Computed values

Calculations on atomic F adsorbed on α-quartz SiO2(0001) with 9.7 geminal silanols per nm² (coverage 0.70 per nm²) with r2SCAN+rVV10 (remark: a bond of the surface opens) yield an E_def(surface) of 6.12 eV, an interaction term of the adsorption energy, with adsorbate and surface in their deformed geometries of -7.16 eV, a ΔEc,nl on adsorption (nonlocal dispersion term) of -0.07 eV, a ΔE_ZPE on adsorption of 0.07 eV and a highest harmonic wavenumber of the adsorbate of 852 cm-1.
With r2SCAN+rVV10, we obtain for BCl3 adsorption complex on hydroxylated m-HfO2(-111) (2.3 terminal OH/nm², 2.3 bridging OH/nm², 2.3 H2O/nm²) (associative (non-dissociative) adsorption at 0.76 nm⁻²) (remark: partly dissociated, with a bond stretched by over 18%; a bond of the surface opens) an E_def(surface) of 2.33 eV, an energy cost of distorting the adsorbate from its free geometry to its adsorbed geometry of 2.42 eV, an interaction term of the adsorption energy, with adsorbate and surface in their deformed geometries of -6.84 eV, a ΔEc,nl on adsorption (nonlocal dispersion term) of -0.46 eV, a ΔE_ZPE on adsorption of 0.03 eV and a highest harmonic wavenumber of the adsorbate of 1195 cm-1.
Calculations on the O adatom on H-terminated Ge(100)(2×1), both atoms of each dimer bearing one H (θ = 0.78 nm⁻²) with r2SCAN+rVV10 (remark: at best metastable, as a reacted form is lower in r2SCAN+rVV10; a bond of the surface opens) yield an E_def(surface) of 1.00 eV, an interaction term of the adsorption energy, with adsorbate and surface in their deformed geometries of -6.31 eV, a ΔEc,nl on adsorption (nonlocal dispersion term) of -0.06 eV, a ΔE_ZPE on adsorption of 0.08 eV and a highest harmonic wavenumber of the adsorbate of 793 cm-1.
Calculations on pyridine adsorbed on diamond(100)-(2×1), with one H on each dimer atom (associative (non-dissociative) adsorption at 0.99 nm⁻²) with r2SCAN+rVV10 yield an E_def(surface) of 0.00 eV, an energy cost of distorting the adsorbate from its free geometry to its adsorbed geometry of 0.00 eV, an interaction term of the adsorption energy, with adsorbate and surface in their deformed geometries of -0.40 eV and a ΔEc,nl on adsorption (nonlocal dispersion term) of -0.30 eV.
With r2SCAN+rVV10, we obtain for MoCl5 adsorbed at the bare (0001) face of α-Al2O3 (associative (non-dissociative) adsorption at 0.73 nm⁻²) (remark: partly dissociated, with a bond stretched by over 18%; at best metastable, as a reacted form is lower in r2SCAN+rVV10; a bond of the surface opens) an E_def(surface) of 5.22 eV, an energy cost of distorting the adsorbate from its free geometry to its adsorbed geometry of 2.62 eV, an interaction term of the adsorption energy, with adsorbate and surface in their deformed geometries of -10.96 eV, a ΔEc,nl on adsorption (nonlocal dispersion term) of -0.48 eV, a ΔE_ZPE on adsorption of 0.04 eV and a highest harmonic wavenumber of the adsorbate of 817 cm-1.
Calculations on Me2O adsorbed on bare Cu(111) (coverage 1.14 per nm², intact) with r2SCAN+rVV10 yield an E_def(surface) of 0.04 eV, an energy cost of distorting the adsorbate from its free geometry to its adsorbed geometry of 0.02 eV, an interaction term of the adsorption energy, with adsorbate and surface in their deformed geometries of -0.67 eV and a ΔEc,nl on adsorption (nonlocal dispersion term) of -0.29 eV.
Calculations on adsorption structure of HCOOH on unterminated cubic TaN(100), distorted (associative (non-dissociative) adsorption at 0.65 nm⁻²) with r2SCAN+rVV10 (remark: the thin slab distorts; the surface is metastable, as it has a lower form; at best metastable, as a reacted form is lower in r2SCAN+rVV10) yield an E_def(surface) of 0.62 eV, an energy cost of distorting the adsorbate from its free geometry to its adsorbed geometry of 2.65 eV, an interaction term of the adsorption energy, with adsorbate and surface in their deformed geometries of -5.14 eV, a ΔEc,nl on adsorption (nonlocal dispersion term) of -0.28 eV, a ΔE_ZPE on adsorption of 0.06 eV and a highest harmonic wavenumber of the adsorbate of 3713 cm-1.
With r2SCAN+rVV10, we obtain for EtSH adsorbed on bare β-Si3N4(0001) (coverage 0.67 per nm², intact) (remark: the surface is metastable, as it has a lower form; at best metastable, as a reacted form is lower in r2SCAN+rVV10) an E_def(surface) of 0.32 eV, an energy cost of distorting the adsorbate from its free geometry to its adsorbed geometry of 0.08 eV, an interaction term of the adsorption energy, with adsorbate and surface in their deformed geometries of -2.36 eV and a ΔEc,nl on adsorption (nonlocal dispersion term) of -0.30 eV.
With r2SCAN+rVV10, we obtain for MeSO3H adsorbed on TiN(111), with a full layer of O in the places of the next N, and H on one O in three (associative (non-dissociative) adsorption at 1.08 nm⁻²) (remark: an idealized termination; at best metastable, as a reacted form is lower in r2SCAN+rVV10) an E_def(surface) of 0.11 eV, an energy cost of distorting the adsorbate from its free geometry to its adsorbed geometry of 0.20 eV, an interaction term of the adsorption energy, with adsorbate and surface in their deformed geometries of -1.46 eV and a ΔEc,nl on adsorption (nonlocal dispersion term) of -0.29 eV.
Calculations on adsorbed O3 on fluorinated bixbyite-phase In2O3(111) with a bridging F density of 3.4 nm⁻² (associative (non-dissociative) adsorption at 0.56 nm⁻²) with r2SCAN+rVV10 yield an E_def(surface) of 0.06 eV, an energy cost of distorting the adsorbate from its free geometry to its adsorbed geometry of 0.05 eV, an interaction term of the adsorption energy, with adsorbate and surface in their deformed geometries of -0.93 eV, a ΔEc,nl on adsorption (nonlocal dispersion term) of -0.20 eV, a ΔE_ZPE on adsorption of 0.04 eV and a highest harmonic wavenumber of the adsorbate of 1224 cm-1.
Calculations on SiH2(NMe2)2 adsorbed on Si(100)-(2×1), with one Cl on each dimer atom (associative (non-dissociative) adsorption at 0.85 nm⁻²) with r2SCAN+rVV10 yield an E_def(surface) of 0.00 eV, an energy cost of distorting the adsorbate from its free geometry to its adsorbed geometry of 0.03 eV, an interaction term of the adsorption energy, with adsorbate and surface in their deformed geometries of -0.44 eV and a ΔEc,nl on adsorption (nonlocal dispersion term) of -0.32 eV.
Calculations on NH3 adsorbed on hydroxylated tetragonal SrTiO3(001), SrO-terminated, with 3.3 OH bridging two Sr and 3.3 lattice OH per nm² (associative (non-dissociative) adsorption at 0.83 nm⁻²) with r2SCAN+rVV10 (remark: the real surface's reconstruction is left out; the surface is metastable, as it has a lower form) yield an E_def(surface) of 0.12 eV, an energy cost of distorting the adsorbate from its free geometry to its adsorbed geometry of 0.01 eV, an interaction term of the adsorption energy, with adsorbate and surface in their deformed geometries of -0.80 eV, a ΔEc,nl on adsorption (nonlocal dispersion term) of -0.12 eV, a ΔE_ZPE on adsorption of 0.07 eV and a highest harmonic wavenumber of the adsorbate of 3575 cm-1.
Calculations on CF2 adsorbed on bare In0.5Ga0.5As(110) (coverage 0.69 per nm², intact) with r2SCAN+rVV10 (remark: the alloy is an ordered stand-in; a bond of the surface opens) yield an E_def(surface) of 1.29 eV, an energy cost of distorting the adsorbate from its free geometry to its adsorbed geometry of 0.24 eV, an interaction term of the adsorption energy, with adsorbate and surface in their deformed geometries of -3.03 eV, a ΔEc,nl on adsorption (nonlocal dispersion term) of -0.17 eV, a ΔE_ZPE on adsorption of 0.07 eV and a highest harmonic wavenumber of the adsorbate of 1029 cm-1.
With r2SCAN+rVV10, we obtain for SiCl2 on a (2×2)-O overlayer at fcc hollows on Ir(111), θ_O = 1/4 ML (associative (non-dissociative) adsorption at 0.98 nm⁻²) (remark: a bond of the surface opens) an E_def(surface) of 2.32 eV, an energy cost of distorting the adsorbate from its free geometry to its adsorbed geometry of 0.09 eV, an interaction term of the adsorption energy, with adsorbate and surface in their deformed geometries of -6.83 eV, a ΔEc,nl on adsorption (nonlocal dispersion term) of -0.45 eV, a ΔE_ZPE on adsorption of 0.08 eV and a highest harmonic wavenumber of the adsorbate of 901 cm-1.
Calculations on butanal adsorbed on Co(0001), with a full layer of H in fcc hollows (associative (non-dissociative) adsorption at 1.19 nm⁻²) with r2SCAN+rVV10 (remark: at best metastable, as a reacted form is lower in r2SCAN+rVV10) yield an E_def(surface) of 0.00 eV, an energy cost of distorting the adsorbate from its free geometry to its adsorbed geometry of 0.00 eV, an interaction term of the adsorption energy, with adsorbate and surface in their deformed geometries of -0.46 eV and a ΔEc,nl on adsorption (nonlocal dispersion term) of -0.34 eV.
Calculations on HCOOH/fluorinated w-ZnO(10-10) (11.9 F nm⁻²) (associative (non-dissociative) adsorption at 0.75 nm⁻²) with r2SCAN+rVV10 (remark: the surface is metastable, as it has a lower form; at best metastable, as a reacted form is lower in r2SCAN+rVV10) yield an E_def(surface) of 0.49 eV, an energy cost of distorting the adsorbate from its free geometry to its adsorbed geometry of 0.14 eV, an interaction term of the adsorption energy, with adsorbate and surface in their deformed geometries of -1.84 eV, a ΔEc,nl on adsorption (nonlocal dispersion term) of -0.24 eV, a ΔE_ZPE on adsorption of 0.06 eV and a highest harmonic wavenumber of the adsorbate of 3105 cm-1.
Calculations on H2S adsorbed on fluorinated hexagonal La2O3(0001), with 15.0 F per nm² (associative (non-dissociative) adsorption at 0.83 nm⁻²) with r2SCAN+rVV10 (remark: one of several forms of this termination; the surface is metastable, as it has a lower form) yield an E_def(surface) of 0.04 eV, an energy cost of distorting the adsorbate from its free geometry to its adsorbed geometry of 0.00 eV, an interaction term of the adsorption energy, with adsorbate and surface in their deformed geometries of -0.56 eV, a ΔEc,nl on adsorption (nonlocal dispersion term) of -0.12 eV, a ΔE_ZPE on adsorption of 0.06 eV and a highest harmonic wavenumber of the adsorbate of 2699 cm-1.
With r2SCAN+rVV10, we obtain for SiH2Cl2 adsorbed on Si0.5Ge0.5(100)-(2×1), with one Cl on each dimer atom (coverage 0.82 per nm², intact) (remark: one random arrangement of the alloy) an E_def(surface) of 0.01 eV, an energy cost of distorting the adsorbate from its free geometry to its adsorbed geometry of 0.00 eV, an interaction term of the adsorption energy, with adsorbate and surface in their deformed geometries of -0.25 eV, a ΔEc,nl on adsorption (nonlocal dispersion term) of -0.19 eV, a ΔE_ZPE on adsorption of 0.02 eV and a highest harmonic wavenumber of the adsorbate of 2297 cm-1.
With r2SCAN+rVV10, we obtain for HfF4 adsorbed on Ru(0001), with a quarter layer of O in hcp hollows (2×2) (coverage 0.99 per nm², intact) an E_def(surface) of 0.30 eV, an energy cost of distorting the adsorbate from its free geometry to its adsorbed geometry of 1.04 eV, an interaction term of the adsorption energy, with adsorbate and surface in their deformed geometries of -2.92 eV, a ΔEc,nl on adsorption (nonlocal dispersion term) of -0.46 eV, a ΔE_ZPE on adsorption of 0.01 eV and a highest harmonic wavenumber of the adsorbate of 656 cm-1.
With r2SCAN+rVV10, we obtain for SiMe3Cl adsorbed on 4H-SiC(0001), with one H on each top Si atom (coverage 1.02 per nm², intact) an E_def(surface) of 0.00 eV, an energy cost of distorting the adsorbate from its free geometry to its adsorbed geometry of 0.00 eV, an interaction term of the adsorption energy, with adsorbate and surface in their deformed geometries of -0.27 eV and a ΔEc,nl on adsorption (nonlocal dispersion term) of -0.24 eV.
Calculations on W(CO)6 adsorbed on the clean m-ZrO2(-111) surface (associative (non-dissociative) adsorption at 0.75 nm⁻²) with r2SCAN+rVV10 yield an E_def(surface) of 1.63 eV, an energy cost of distorting the adsorbate from its free geometry to its adsorbed geometry of 2.20 eV, an interaction term of the adsorption energy, with adsorbate and surface in their deformed geometries of -5.30 eV and a ΔEc,nl on adsorption (nonlocal dispersion term) of -0.63 eV.
With r2SCAN+rVV10, we obtain for adsorbed O3 on fluorinated bixbyite-phase Y2O3(111) with a bridging F density of 3.1 nm⁻² (associative (non-dissociative) adsorption at 0.52 nm⁻²) (remark: the gap nearly closes, so it's sensitive to the cell and method) an E_def(surface) of 0.17 eV, an energy cost of distorting the adsorbate from its free geometry to its adsorbed geometry of 0.12 eV, an interaction term of the adsorption energy, with adsorbate and surface in their deformed geometries of -1.41 eV, a ΔEc,nl on adsorption (nonlocal dispersion term) of -0.20 eV, a ΔE_ZPE on adsorption of 0.04 eV and a highest harmonic wavenumber of the adsorbate of 1089 cm-1.
With r2SCAN+rVV10, we obtain for W(NtBu)2(NMe2)2 adsorbed on Mo(110), with half a layer of O in threefold hollows (2×1) (coverage 0.55 per nm², intact) an E_def(surface) of 0.51 eV, an energy cost of distorting the adsorbate from its free geometry to its adsorbed geometry of 1.88 eV, an interaction term of the adsorption energy, with adsorbate and surface in their deformed geometries of -4.84 eV and a ΔEc,nl on adsorption (nonlocal dispersion term) of -1.39 eV.
Calculations on ZrCp(NMe2)3 adsorbed on bare CoSi2(111), ending in a Si-Co-Si trilayer (associative (non-dissociative) adsorption at 0.91 nm⁻²) with r2SCAN+rVV10 yield an E_def(surface) of 0.31 eV, an energy cost of distorting the adsorbate from its free geometry to its adsorbed geometry of 3.69 eV, an interaction term of the adsorption energy, with adsorbate and surface in their deformed geometries of -6.70 eV and a ΔEc,nl on adsorption (nonlocal dispersion term) of -1.27 eV.